* Sc4ZnN3 (P63/mmc): LDA density of states N(E) averaged over approximately E_F ± 0.4 eV 0.417 states/eV per atom
* (11-20)-oriented AgCu3 surface (R-3m), 4.0 Å thick film: EAM (force field) E_surf 1.26 J/m2